We ran PBEsol on rescaled r2SCAN geometries (VASP) on one Te atom replacing one Si atom at the (5,3)-type triple Shockley SF on (0001) in hexagonal SiC (carborundum) (space group P6_3mc) (4H polytype, Zhdanov notation read towards the Si face, charge state 0) (remark: not checked against measurements) and found that its segregation energy (on the site nearest the fault plane, negative if bound, from the bulk's cubic site) is -0.315 eV and its segregation energy (on the lowest site near the fault, negative if bound, from the bulk's cubic site) is -0.409 eV. We ran rev-vdW-DF2 on an antiparallel bilayer of WS2 on MoS2 sliding from AbA BaB to AbA CbC stacking (site letters run upward, cations lowercase and anions uppercase, layers constrained to equal in-plane lattice constants) (remark: not checked against measurements; this method probably binds layers somewhat too strongly) and found that its interlayer binding energy (in AbA BaB stacking) is 22.59 meV/Å², its sliding barrier (out of AbA BaB stacking) is 23.25 meV per unit cell, its sliding barrier per area (out of AbA BaB stacking) is 2.677 meV/Å² and its sliding barrier (out of AbA CbC stacking) is 5.40 meV per unit cell. When a surface Si atom (bonded to 4 Ni and Si, and to N of the adsorbate; 0.1 Å above the adsorbate-free surface's top heavy atom) beside intact adsorbed SiH2(NEt2)2 on clean NiSi(010) slab (Miller indices referred to the Pnma cell with b shortest) (0.44 nm⁻² coverage) is calculated with r2SCAN on r2SCAN+rVV10 geometries (remark: the thin slab distorts; the surface is metastable, as it has a lower form), the Bader charge of Si (ground state) is 0.80 e and the Bader charge of Si (with the core hole, counting its charge) is 0.04 e. We ran r²SCAN on cubic NiSi2 (nickel disilicide) (space group Fm-3m) (fluorite, sheared on the (001) plane in the [110] direction, all other stresses relaxed to zero) (remark: this method missed its lab check; in r2SCAN an instability sets in before the peak) and found that its ratio of the ideal strength to the shear modulus is 0.206. When O vacancy with added H near the amorphous SiO2/amorphous InGaZnO4 interface (5.6 angstroms inside the SiO2 (amorphous) from interface 2) is calculated with HISS (remark: one site in one model; the passivant doesn't stay bonded at the defect; the same calculation in HSE06 missed its lab check), the transition level above valence band of amorphous InGaZnO4 (+3/+1) is 2.47 eV. When a vanadium atom occupying a Ge lattice site in rutile germanium(IV) oxide (most favourable atomic arrangement for each defect charge) is calculated with DD-r2SCAN (remark: not checked against measurements), the relaxation volume (charge 0) is 1.5 Å³. When an Ag atom occupying an In lattice site (Ag_In) in cubic In3AlAs4 (space group P-43m) (ordered alloy) is calculated with r2SCAN+rVV10 with HSE06 band edges (remark: spin-orbit coupling matters here, and is left out; less sure for a partly filled d or f shell; a charge may not be stable), the transition level above valence band (-1/-2) is 0.84 eV and the transition level below conduction band (-1/-2) is 0.20 eV. When polar o-HfO2 co-doped on the cation sublattice with La (12.5%) and Mo (6.25%) (unstressed, disorder represented by a single Hf26La4Mo2O64 quasirandom cell) is calculated with r2SCAN+rVV10 (remark: not checked against measurements; uncertain, as one strain is very soft), the Hill bulk modulus is 179 GPa and the Hill shear modulus is 87 GPa.